Relaxed structures from a DFT study of Co at the Σ3 (112)[1-10] symmetric tilt grain boundary in fcc Rh

They can include metastable forms and reference structures, such as a clean host or a free molecule. Learned potentials proposed many of the starting structures, and made any amorphous part.

A periodic cell (1 Co and 127 Rh atoms, net moment 3.8 μB), relaxed in r2SCAN with the first 24 atoms held:
128
Lattice="5.3749 6.5829 0 -5.3749 6.5829 0 0 0 25.2378" pbc="T T T"
Rh 0.672 1.58 0.533
Rh -2.016 8.163 0.533
Rh 0.672 8.163 0.533
Rh 3.359 8.163 0.533
Rh -3.359 6.036 1.347
Rh -0.672 6.036 1.347
Rh 2.016 6.036 1.347
Rh 4.703 6.036 1.347
Rh -2.016 3.812 1.971
Rh 0.672 3.812 1.971
Rh -2.016 10.395 1.971
Rh 0.672 10.395 1.971
Rh -4.703 7.104 23.267
Rh -2.016 7.104 23.267
Rh 0.672 7.104 23.267
Rh 3.359 7.104 23.267
Rh -0.672 2.744 23.891
Rh 2.016 2.744 23.891
Rh -0.672 9.327 23.891
Rh 2.016 9.327 23.891
Rh -2.016 4.871 24.705
Rh 0.672 4.871 24.705
Rh 3.359 4.871 24.705
Rh 0.672 11.454 24.705
Rh -0.672 1.646 2.818
Rh -3.359 8.228 2.817
Rh -0.672 8.228 2.817
Rh 2.015 8.229 2.818
Rh -4.704 6.023 3.647
Rh -2.016 6.021 3.646
Rh 0.673 6.023 3.647
Rh 3.359 6.021 3.647
Rh -0.671 3.835 4.342
Rh 2.015 3.833 4.337
Rh -0.674 10.416 4.337
Rh 2.012 10.418 4.342
Rh 0.672 1.647 5.152
Rh -2.016 8.231 5.156
Rh 0.67 8.23 5.152
Rh 3.359 8.231 5.154
Rh -3.362 6.041 5.957
Rh -0.673 6.041 5.957
Rh 2.014 6.039 5.96
Rh 4.701 6.04 5.96
Rh -2.016 3.841 6.672
Rh 0.673 3.839 6.667
Rh -2.015 10.42 6.676
Rh 0.671 10.421 6.667
Rh -0.672 1.646 7.475
Rh -3.358 8.232 7.476
Rh -0.675 8.232 7.476
Rh 2.012 8.229 7.475
Rh -4.704 6.043 8.295
Rh -2.016 6.037 8.288
Rh 0.672 6.042 8.295
Rh 3.359 6.035 8.293
Rh 2.021 3.849 9.005
Rh -0.672 3.856 8.974
Rh -0.681 10.433 9.005
Rh 2.012 10.44 8.975
Rh 0.673 1.648 9.811
Rh -2.017 8.247 9.809
Rh 0.667 8.23 9.811
Rh 3.357 8.229 9.808
Rh -3.358 6.08 10.663
Rh -0.676 6.08 10.663
Rh 2.024 6.053 10.654
Rh 4.692 6.054 10.654
Rh -2.017 3.841 11.267
Rh 0.662 3.838 11.264
Co -2.017 10.437 11.253
Rh 0.679 10.421 11.264
Rh -0.676 1.719 12.089
Rh 2.015 8.301 12.089
Rh -3.355 8.352 12.079
Rh -0.681 8.352 12.079
Rh -3.368 4.985 13.149
Rh -0.669 4.985 13.149
Rh 2.033 4.966 13.125
Rh -0.695 11.548 13.125
Rh -4.699 7.111 13.942
Rh -2.017 7.118 13.936
Rh 0.665 7.111 13.942
Rh 3.358 7.1 13.945
Rh 2.012 2.746 14.599
Rh -0.675 2.753 14.587
Rh -0.673 9.329 14.599
Rh 2.014 9.336 14.588
Rh -2.018 4.924 15.425
Rh 0.671 4.921 15.425
Rh 3.357 4.918 15.419
Rh 0.668 11.504 15.425
Rh 2.012 7.128 16.245
Rh 4.704 7.128 16.245
Rh -3.36 7.129 16.251
Rh -0.675 7.129 16.251
Rh -2.017 2.734 16.948
Rh 0.67 2.734 16.951
Rh -2.017 9.318 16.954
Rh 0.671 9.316 16.951
Rh -3.362 4.925 17.76
Rh -0.672 4.925 17.76
Rh 2.014 4.925 17.762
Rh -0.674 11.507 17.761
Rh -4.705 7.117 18.563
Rh -2.016 7.117 18.565
Rh 0.672 7.117 18.563
Rh 3.359 7.117 18.559
Rh -0.674 2.737 19.281
Rh 2.014 2.738 19.282
Rh -0.673 9.32 19.283
Rh 2.015 9.32 19.281
Rh -2.016 4.929 20.082
Rh 0.671 4.93 20.084
Rh 3.359 4.931 20.084
Rh 0.671 11.513 20.084
Rh -3.36 7.119 20.897
Rh -0.673 7.119 20.897
Rh 2.015 7.119 20.896
Rh 4.703 7.119 20.896
Rh -2.016 2.724 21.593
Rh 0.671 2.725 21.592
Rh -2.016 9.307 21.592
Rh 0.672 9.307 21.593
Rh -3.36 4.934 22.42
Rh -0.672 4.934 22.42
Rh 2.015 4.934 22.42
Rh -0.672 11.517 22.42

A periodic cell (1 Co and 127 Rh atoms, net moment 3.1 μB), relaxed in r2SCAN with the first 24 atoms held:
128
Lattice="5.3749 6.5829 0 -5.3749 6.5829 0 0 0 25.2378" pbc="T T T"
Rh 0.672 1.58 0.533
Rh -2.016 8.163 0.533
Rh 0.672 8.163 0.533
Rh 3.359 8.163 0.533
Rh -3.359 6.036 1.347
Rh -0.672 6.036 1.347
Rh 2.016 6.036 1.347
Rh 4.703 6.036 1.347
Rh -2.016 3.812 1.971
Rh 0.672 3.812 1.971
Rh -2.016 10.395 1.971
Rh 0.672 10.395 1.971
Rh -4.703 7.104 23.267
Rh -2.016 7.104 23.267
Rh 0.672 7.104 23.267
Rh 3.359 7.104 23.267
Rh -0.672 2.744 23.891
Rh 2.016 2.744 23.891
Rh -0.672 9.327 23.891
Rh 2.016 9.327 23.891
Rh -2.016 4.871 24.705
Rh 0.672 4.871 24.705
Rh 3.359 4.871 24.705
Rh 0.672 11.454 24.705
Rh -0.672 1.645 2.818
Rh -3.36 8.226 2.816
Rh -0.672 8.229 2.818
Rh 2.016 8.226 2.816
Rh -4.704 6.019 3.648
Rh -2.016 6.022 3.645
Rh 0.672 6.021 3.645
Rh 3.36 6.019 3.648
Rh -0.673 3.835 4.339
Rh 2.013 3.831 4.333
Rh -0.673 10.414 4.342
Rh 2.015 10.414 4.333
Rh 0.673 1.644 5.152
Rh -2.014 8.229 5.152
Rh 0.668 8.229 5.152
Rh 3.357 8.227 5.152
Rh -3.362 6.036 5.96
Rh -0.674 6.033 5.954
Rh 2.015 6.035 5.96
Rh 4.701 6.028 5.963
Rh -2.018 3.833 6.667
Rh 0.673 3.833 6.666
Rh -2.008 10.413 6.687
Rh 0.664 10.413 6.686
Rh -0.673 1.637 7.473
Rh -3.356 8.23 7.468
Rh -0.673 8.242 7.484
Rh 2.009 8.231 7.468
Rh -4.715 6.017 8.296
Rh -2.019 6.04 8.284
Rh 0.675 6.04 8.284
Rh 3.371 6.017 8.295
Rh -0.673 3.85 8.974
Rh 2.019 3.85 8.974
Co -0.673 10.432 8.967
Rh 2.008 10.433 8.973
Rh 0.672 1.642 9.801
Rh -2.009 8.242 9.793
Rh 0.661 8.242 9.793
Rh 3.355 8.225 9.8
Rh -3.363 6.06 10.645
Rh -0.673 6.062 10.641
Rh 2.016 6.06 10.644
Rh 4.701 6.059 10.635
Rh -2.002 10.424 11.241
Rh 0.656 10.424 11.241
Rh -2.02 3.829 11.268
Rh 0.673 3.829 11.268
Rh -0.674 1.707 12.081
Rh -3.359 8.298 12.079
Rh -0.674 8.301 12.078
Rh 2.011 8.297 12.079
Rh -3.364 4.992 13.142
Rh -0.675 4.994 13.143
Rh 2.015 4.992 13.142
Rh -0.675 11.576 13.138
Rh -4.704 7.121 13.956
Rh -2.019 7.118 13.952
Rh 0.672 7.119 13.952
Rh 3.358 7.121 13.956
Rh -0.674 2.762 14.584
Rh 2.014 2.761 14.587
Rh -0.674 9.343 14.586
Rh 2.013 9.344 14.588
Rh -2.018 4.93 15.427
Rh 0.67 4.93 15.427
Rh 3.357 4.929 15.426
Rh 0.67 11.512 15.426
Rh -3.361 7.137 16.255
Rh -0.674 7.136 16.254
Rh 2.014 7.137 16.255
Rh 4.701 7.137 16.254
Rh -2.017 2.742 16.95
Rh 0.67 2.743 16.95
Rh -2.017 9.325 16.95
Rh 0.67 9.325 16.95
Rh -3.361 4.931 17.762
Rh -0.673 4.931 17.764
Rh 2.014 4.931 17.762
Rh -0.674 11.514 17.762
Rh -4.704 7.122 18.566
Rh -2.016 7.122 18.567
Rh 0.671 7.122 18.567
Rh 3.359 7.122 18.566
Rh -0.673 2.743 19.281
Rh 2.014 2.742 19.281
Rh -0.674 9.325 19.281
Rh 2.014 9.325 19.282
Rh -2.016 4.934 20.085
Rh 0.671 4.934 20.085
Rh 3.359 4.934 20.085
Rh 0.671 11.517 20.085
Rh -3.36 7.122 20.899
Rh -0.673 7.122 20.899
Rh 2.015 7.122 20.899
Rh 4.702 7.122 20.899
Rh -2.016 2.727 21.592
Rh 0.672 2.727 21.592
Rh -2.016 9.31 21.592
Rh 0.671 9.31 21.592
Rh -3.359 4.935 22.421
Rh -0.672 4.935 22.421
Rh 2.015 4.935 22.421
Rh -0.672 11.518 22.421

A periodic cell (1 Co and 127 Rh atoms, net moment 3.5 μB), relaxed in r2SCAN with the first 24 atoms held:
128
Lattice="5.3749 6.5829 0 -5.3749 6.5829 0 0 0 25.2378" pbc="T T T"
Rh 0.672 1.58 0.533
Rh -2.016 8.163 0.533
Rh 0.672 8.163 0.533
Rh 3.359 8.163 0.533
Rh -3.359 6.036 1.347
Rh -0.672 6.036 1.347
Rh 2.016 6.036 1.347
Rh 4.703 6.036 1.347
Rh -2.016 3.812 1.971
Rh 0.672 3.812 1.971
Rh -2.016 10.395 1.971
Rh 0.672 10.395 1.971
Rh -4.703 7.104 23.267
Rh -2.016 7.104 23.267
Rh 0.672 7.104 23.267
Rh 3.359 7.104 23.267
Rh -0.672 2.744 23.891
Rh 2.016 2.744 23.891
Rh -0.672 9.327 23.891
Rh 2.016 9.327 23.891
Rh -2.016 4.871 24.705
Rh 0.672 4.871 24.705
Rh 3.359 4.871 24.705
Rh 0.672 11.454 24.705
Rh -0.671 1.644 2.819
Rh -3.359 8.227 2.816
Rh -0.673 8.227 2.816
Rh 2.014 8.227 2.819
Rh -4.703 6.019 3.646
Rh -2.016 6.021 3.648
Rh 0.671 6.019 3.646
Rh 3.359 6.021 3.648
Rh -0.673 3.832 4.335
Rh 2.015 3.83 4.339
Rh -0.674 10.414 4.339
Rh 2.014 10.415 4.336
Rh 0.672 1.644 5.148
Rh 0.671 8.227 5.149
Rh -2.016 8.225 5.155
Rh 3.359 8.229 5.154
Rh -3.359 6.037 5.959
Rh -0.676 6.037 5.959
Rh 2.012 6.035 5.959
Rh 4.703 6.035 5.959
Rh -2.015 3.829 6.668
Rh 0.671 3.832 6.669
Rh -2.016 10.409 6.672
Rh 0.673 10.414 6.669
Rh -0.67 1.642 7.472
Rh -3.353 8.221 7.491
Rh -0.681 8.221 7.491
Rh 2.011 8.224 7.472
Rh -4.698 6.041 8.286
Rh 0.666 6.041 8.286
Rh 3.359 6.032 8.292
Rh -2.016 6.059 8.312
Rh 2.022 3.831 8.981
Rh -0.672 3.85 8.974
Rh -0.682 10.414 8.982
Rh 2.014 10.433 8.974
Rh 0.687 1.64 9.804
Co -2.018 8.225 9.797
Rh 0.654 8.223 9.804
Rh 3.357 8.226 9.803
Rh -3.355 6.075 10.641
Rh -0.68 6.075 10.64
Rh 2.015 6.059 10.649
Rh 4.701 6.059 10.649
Rh -2.017 3.836 11.264
Rh 0.673 3.828 11.27
Rh -2.017 10.392 11.253
Rh 0.667 10.411 11.27
Rh -0.672 1.71 12.084
Rh -3.35 8.295 12.061
Rh -0.685 8.294 12.06
Rh 2.012 8.293 12.084
Rh -3.361 4.994 13.144
Rh -0.675 4.995 13.144
Rh 2.016 4.991 13.145
Rh -0.678 11.574 13.145
Rh -2.017 7.125 13.945
Rh -4.7 7.123 13.952
Rh 0.667 7.123 13.952
Rh 3.358 7.117 13.955
Rh -0.673 2.762 14.587
Rh 2.014 2.763 14.588
Rh -0.675 9.345 14.588
Rh 2.013 9.345 14.587
Rh -2.018 4.932 15.428
Rh 0.67 4.932 15.427
Rh 3.357 4.932 15.43
Rh 0.67 11.515 15.427
Rh -3.361 7.14 16.252
Rh -0.674 7.14 16.252
Rh 2.014 7.138 16.254
Rh 4.702 7.138 16.254
Rh -2.017 2.744 16.95
Rh 0.67 2.744 16.951
Rh -2.017 9.326 16.951
Rh 0.671 9.327 16.951
Rh -3.361 4.933 17.762
Rh -0.673 4.933 17.762
Rh 2.014 4.932 17.764
Rh -0.673 11.515 17.764
Rh -4.703 7.123 18.566
Rh -2.016 7.123 18.567
Rh 0.671 7.124 18.566
Rh 3.359 7.123 18.566
Rh -0.673 2.744 19.281
Rh 2.014 2.743 19.281
Rh -0.674 9.326 19.281
Rh 2.014 9.326 19.282
Rh -2.016 4.935 20.085
Rh 0.671 4.935 20.085
Rh 3.359 4.935 20.086
Rh 0.671 11.518 20.085
Rh -3.36 7.123 20.899
Rh -0.672 7.123 20.899
Rh 2.015 7.123 20.898
Rh 4.703 7.123 20.898
Rh -2.016 2.728 21.592
Rh 0.671 2.728 21.593
Rh -2.016 9.311 21.592
Rh 0.672 9.311 21.593
Rh -3.359 4.935 22.421
Rh -0.672 4.936 22.421
Rh 2.016 4.936 22.421
Rh -0.672 11.519 22.421

A periodic cell (1 Co and 127 Rh atoms, net moment 3.5 μB), relaxed in r2SCAN with the first 24 atoms held:
128
Lattice="5.3749 6.5829 0 -5.3749 6.5829 0 0 0 25.2378" pbc="T T T"
Rh 0.672 1.58 0.533
Rh -2.016 8.163 0.533
Rh 0.672 8.163 0.533
Rh 3.359 8.163 0.533
Rh -3.359 6.036 1.347
Rh -0.672 6.036 1.347
Rh 2.016 6.036 1.347
Rh 4.703 6.036 1.347
Rh -2.016 3.812 1.971
Rh 0.672 3.812 1.971
Rh -2.016 10.395 1.971
Rh 0.672 10.395 1.971
Rh -4.703 7.104 23.267
Rh -2.016 7.104 23.267
Rh 0.672 7.104 23.267
Rh 3.359 7.104 23.267
Rh -0.672 2.744 23.891
Rh 2.016 2.744 23.891
Rh -0.672 9.327 23.891
Rh 2.016 9.327 23.891
Rh -2.016 4.871 24.705
Rh 0.672 4.871 24.705
Rh 3.359 4.871 24.705
Rh 0.672 11.454 24.705
Rh -0.672 1.643 2.82
Rh -3.36 8.225 2.818
Rh -0.672 8.226 2.816
Rh 2.016 8.225 2.818
Rh -4.703 6.018 3.647
Rh -2.015 6.017 3.646
Rh 0.671 6.017 3.646
Rh 3.359 6.018 3.648
Rh -0.673 3.828 4.341
Rh 2.015 3.828 4.338
Rh -0.673 10.41 4.338
Rh 2.014 10.411 4.338
Rh 0.673 1.639 5.157
Rh -2.015 8.222 5.151
Rh 0.67 8.223 5.152
Rh 3.357 8.222 5.156
Rh -3.36 6.028 5.958
Rh -0.673 6.03 5.959
Rh 2.013 6.028 5.958
Rh 4.701 6.03 5.959
Rh -2.017 3.826 6.671
Rh 0.673 3.826 6.671
Rh -2.014 10.407 6.675
Rh 0.67 10.407 6.674
Rh -0.673 1.638 7.476
Rh -3.362 8.215 7.471
Rh -0.673 8.216 7.477
Rh 2.015 8.215 7.472
Rh -4.701 6.028 8.29
Rh -2.012 6.029 8.292
Rh 0.668 6.028 8.293
Rh 3.357 6.027 8.29
Rh -0.673 3.839 8.983
Rh 2.016 3.836 8.986
Rh -0.673 10.418 8.991
Rh 2.012 10.42 8.985
Rh 0.672 1.633 9.807
Rh -2.011 8.209 9.822
Rh 0.663 8.209 9.822
Rh 3.356 8.216 9.807
Rh 4.702 6.043 10.65
Rh -3.359 6.052 10.649
Rh 2.013 6.052 10.65
Rh -0.673 6.064 10.669
Rh -2.021 3.821 11.28
Rh 0.674 3.821 11.28
Rh -2.002 10.386 11.291
Rh 0.656 10.386 11.291
Rh -0.674 1.699 12.09
Rh -3.354 8.282 12.084
Co -0.673 8.286 12.081
Rh 2.006 8.283 12.084
Rh -3.366 5.005 13.149
Rh 2.017 5.005 13.148
Rh -0.675 4.996 13.15
Rh -0.675 11.595 13.152
Rh -2.002 7.141 13.932
Rh 0.656 7.141 13.933
Rh -4.698 7.129 13.966
Rh 3.351 7.129 13.966
Rh -0.674 2.772 14.588
Rh 2.014 2.772 14.582
Rh -0.674 9.357 14.581
Rh 2.013 9.355 14.582
Rh -2.018 4.943 15.427
Rh 0.67 4.942 15.427
Rh 3.357 4.939 15.434
Rh 0.67 11.522 15.434
Rh -0.674 7.153 16.243
Rh -3.358 7.148 16.257
Rh 2.011 7.148 16.257
Rh 4.701 7.144 16.259
Rh -2.018 2.752 16.947
Rh 0.671 2.752 16.948
Rh -2.017 9.333 16.952
Rh 0.67 9.333 16.952
Rh -3.36 4.939 17.765
Rh -0.674 4.94 17.762
Rh 2.013 4.939 17.765
Rh -0.673 11.52 17.766
Rh -4.702 7.13 18.565
Rh -2.014 7.128 18.567
Rh 0.669 7.128 18.567
Rh 3.357 7.129 18.565
Rh -0.673 2.749 19.28
Rh 2.015 2.748 19.281
Rh -0.674 9.331 19.282
Rh 2.014 9.331 19.28
Rh -2.016 4.938 20.085
Rh 0.671 4.938 20.086
Rh 3.358 4.939 20.086
Rh 0.671 11.522 20.086
Rh -3.359 7.126 20.898
Rh -0.672 7.126 20.9
Rh 2.014 7.126 20.899
Rh 4.702 7.127 20.895
Rh -2.016 2.73 21.592
Rh 0.671 2.73 21.592
Rh -2.016 9.314 21.592
Rh 0.672 9.314 21.593
Rh -3.36 4.937 22.421
Rh -0.672 4.937 22.421
Rh 2.015 4.937 22.421
Rh -0.672 11.52 22.421

A periodic cell (1 Co and 127 Rh atoms, net moment 3.2 μB), relaxed in r2SCAN with the first 24 atoms held:
128
Lattice="5.3749 6.5829 0 -5.3749 6.5829 0 0 0 25.2378" pbc="T T T"
Rh 0.672 1.58 0.533
Rh -2.016 8.163 0.533
Rh 0.672 8.163 0.533
Rh 3.359 8.163 0.533
Rh -3.359 6.036 1.347
Rh -0.672 6.036 1.347
Rh 2.016 6.036 1.347
Rh 4.703 6.036 1.347
Rh -2.016 3.812 1.971
Rh 0.672 3.812 1.971
Rh -2.016 10.395 1.971
Rh 0.672 10.395 1.971
Rh -4.703 7.104 23.267
Rh -2.016 7.104 23.267
Rh 0.672 7.104 23.267
Rh 3.359 7.104 23.267
Rh -0.672 2.744 23.891
Rh 2.016 2.744 23.891
Rh -0.672 9.327 23.891
Rh 2.016 9.327 23.891
Rh -2.016 4.871 24.705
Rh 0.672 4.871 24.705
Rh 3.359 4.871 24.705
Rh 0.672 11.454 24.705
Rh -0.672 1.644 2.816
Rh -3.36 8.228 2.815
Rh -0.672 8.227 2.815
Rh 2.017 8.228 2.815
Rh -4.704 6.021 3.643
Rh -2.017 6.021 3.648
Rh 0.672 6.021 3.647
Rh 3.361 6.021 3.643
Rh -0.673 3.83 4.337
Rh 2.014 3.831 4.335
Rh -0.673 10.417 4.338
Rh 2.014 10.414 4.335
Rh -2.016 8.23 5.149
Rh 0.671 8.23 5.149
Rh 0.671 1.644 5.152
Rh 3.359 8.227 5.152
Rh -3.355 6.037 5.943
Rh 2.008 6.037 5.942
Rh -0.674 6.043 5.959
Rh 4.702 6.037 5.959
Rh -2.016 3.835 6.668
Rh 0.673 3.835 6.668
Rh -2.015 10.419 6.666
Rh 0.672 10.419 6.666
Rh -0.673 1.641 7.478
Rh -3.362 8.223 7.474
Rh -0.673 8.23 7.477
Rh 2.017 8.223 7.474
Rh -4.711 6.037 8.291
Rh -2.019 6.041 8.284
Rh 0.675 6.042 8.284
Rh 3.367 6.037 8.291
Rh -0.673 3.852 8.977
Rh 2.018 3.855 8.975
Rh -0.673 10.449 8.979
Rh 2.011 10.438 8.975
Rh 0.665 1.629 9.808
Rh -2.02 8.23 9.806
Rh 0.674 8.23 9.805
Rh 3.365 8.21 9.809
Rh -3.374 6.056 10.647
Rh 2.027 6.055 10.647
Rh -0.673 6.062 10.654
Co 4.702 6.073 10.674
Rh -2.018 3.83 11.269
Rh 0.671 3.83 11.269
Rh -2.014 10.43 11.263
Rh 0.666 10.431 11.263
Rh -0.673 1.694 12.086
Rh -3.363 8.297 12.088
Rh -0.674 8.304 12.083
Rh 2.015 8.298 12.087
Rh -0.675 4.989 13.15
Rh -0.675 11.576 13.145
Rh -3.364 4.99 13.152
Rh 2.014 4.991 13.152
Rh -4.701 7.118 13.962
Rh -2.015 7.12 13.957
Rh 0.667 7.12 13.957
Rh 3.354 7.118 13.961
Rh -0.674 2.759 14.589
Rh 2.013 2.76 14.592
Rh -0.674 9.345 14.591
Rh 2.014 9.343 14.592
Rh -2.018 4.93 15.432
Rh 0.67 4.93 15.432
Rh 3.358 4.93 15.435
Rh 0.669 11.513 15.435
Rh -3.36 7.137 16.259
Rh -0.674 7.14 16.257
Rh 2.013 7.137 16.259
Rh 4.701 7.138 16.257
Rh -2.017 2.742 16.954
Rh 0.67 2.743 16.954
Rh -2.018 9.325 16.956
Rh 0.671 9.325 16.956
Rh -3.361 4.931 17.767
Rh -0.674 4.932 17.766
Rh 2.014 4.931 17.767
Rh -0.673 11.514 17.767
Rh -4.703 7.122 18.57
Rh -2.016 7.122 18.57
Rh 0.671 7.122 18.57
Rh 3.358 7.122 18.57
Rh -0.673 2.742 19.284
Rh 2.013 2.743 19.284
Rh -0.673 9.326 19.285
Rh 2.015 9.325 19.284
Rh -2.016 4.934 20.088
Rh 0.671 4.934 20.088
Rh 3.359 4.934 20.088
Rh 0.671 11.517 20.088
Rh -3.36 7.122 20.901
Rh -0.672 7.122 20.901
Rh 2.015 7.122 20.901
Rh 4.702 7.122 20.901
Rh -2.016 2.727 21.594
Rh 0.672 2.727 21.594
Rh -2.016 9.31 21.594
Rh 0.672 9.31 21.594
Rh -3.359 4.935 22.422
Rh -0.672 4.935 22.422
Rh 2.015 4.935 22.422
Rh -0.672 11.519 22.422

A periodic cell (1 Co and 128 Rh atoms, net moment 4.4 μB), relaxed in r2SCAN with the first 24 atoms held:
129
Lattice="5.3749 6.5829 0 -5.3749 6.5829 0 0 0 25.2378" pbc="T T T"
Rh 0.672 1.58 0.533
Rh -2.016 8.163 0.533
Rh 0.672 8.163 0.533
Rh 3.359 8.163 0.533
Rh -3.359 6.036 1.347
Rh -0.672 6.036 1.347
Rh 2.016 6.036 1.347
Rh 4.703 6.036 1.347
Rh -2.016 3.812 1.971
Rh 0.672 3.812 1.971
Rh -2.016 10.395 1.971
Rh 0.672 10.395 1.971
Rh -4.703 7.104 23.267
Rh -2.016 7.104 23.267
Rh 0.672 7.104 23.267
Rh 3.359 7.104 23.267
Rh -0.672 2.744 23.891
Rh 2.016 2.744 23.891
Rh -0.672 9.327 23.891
Rh 2.016 9.327 23.891
Rh -2.016 4.871 24.705
Rh 0.672 4.871 24.705
Rh 3.359 4.871 24.705
Rh 0.672 11.454 24.705
Rh -0.672 1.642 2.801
Rh -3.359 8.226 2.803
Rh -0.671 8.226 2.803
Rh 2.016 8.225 2.801
Rh -4.704 6.017 3.627
Rh -2.015 6.019 3.626
Rh 0.673 6.018 3.627
Rh 3.359 6.016 3.627
Rh -0.676 3.829 4.31
Rh 2.014 3.829 4.316
Rh -0.672 10.412 4.316
Rh 2.018 10.412 4.31
Rh 0.67 1.642 5.123
Rh -2.016 8.225 5.125
Rh 0.673 8.224 5.122
Rh 3.359 8.224 5.117
Rh -3.36 6.032 5.919
Rh -0.674 6.033 5.919
Rh 2.015 6.032 5.922
Rh 4.701 6.032 5.923
Rh -2.016 3.827 6.635
Rh 0.661 3.83 6.623
Rh -2.016 10.413 6.628
Rh 0.682 10.413 6.623
Rh -0.68 1.634 7.429
Rh -3.365 8.219 7.426
Rh -0.668 8.22 7.426
Rh 2.022 8.217 7.428
Rh -4.7 6.031 8.23
Rh -2.015 6.025 8.232
Rh 0.669 6.031 8.23
Rh 3.359 6.036 8.242
Rh -0.677 3.834 8.943
Rh 1.99 3.836 8.905
Rh -0.649 10.419 8.905
Rh 2.018 10.417 8.943
Rh 0.668 1.64 9.741
Rh -2.018 8.217 9.745
Rh 0.672 8.224 9.74
Rh 3.357 8.231 9.768
Rh -3.353 6.01 10.57
Rh -0.681 6.01 10.57
Rh 1.99 6.082 10.586
Rh 4.726 6.082 10.586
Rh -2.017 10.543 11.06
Rh 0.676 3.816 11.246
Rh 0.666 10.4 11.245
Rh -2.017 3.823 11.272
Rh -3.452 8.143 11.998
Rh -0.583 8.142 11.997
Rh -0.679 1.692 12.074
Rh 2.019 8.274 12.074
Rh -3.365 5.039 13.141
Rh -0.672 5.038 13.141
Rh 1.982 5.087 13.098
Rh -0.643 11.671 13.098
Co -2.016 9.639 13.154
Rh -4.715 7.156 14.006
Rh -2.017 7.185 13.985
Rh 0.681 7.156 14.005
Rh 3.358 7.163 13.991
Rh -0.698 2.805 14.606
Rh 2.038 9.389 14.605
Rh 1.864 2.743 14.827
Rh -0.523 9.326 14.828
Rh -2.017 4.967 15.448
Rh 3.357 4.959 15.437
Rh 0.653 4.971 15.466
Rh 0.688 11.554 15.466
Rh -3.365 7.162 16.316
Rh -0.668 7.163 16.316
Rh 2.022 7.166 16.289
Rh 4.693 7.165 16.29
Rh -2.017 2.773 17.002
Rh -2.017 9.359 17.032
Rh 0.633 2.775 17.063
Rh 0.708 9.357 17.064
Rh -3.356 4.959 17.798
Rh -0.677 4.959 17.798
Rh 2.016 4.958 17.787
Rh -0.675 11.541 17.787
Rh -4.711 7.141 18.607
Rh -2.016 7.143 18.608
Rh 0.679 7.141 18.607
Rh 3.359 7.145 18.6
Rh -0.689 2.757 19.347
Rh 2.009 2.763 19.325
Rh -0.667 9.346 19.326
Rh 2.03 9.34 19.347
Rh 0.672 4.948 20.108
Rh 3.359 4.949 20.107
Rh -2.016 4.951 20.111
Rh 0.671 11.531 20.108
Rh -3.36 7.134 20.922
Rh -0.672 7.134 20.922
Rh 2.016 7.132 20.922
Rh 4.702 7.132 20.922
Rh -2.016 2.736 21.628
Rh 0.672 2.737 21.618
Rh -2.016 9.321 21.609
Rh 0.671 9.32 21.618
Rh -3.361 4.943 22.434
Rh -0.671 4.944 22.434
Rh 2.016 4.942 22.432
Rh -0.672 11.525 22.433
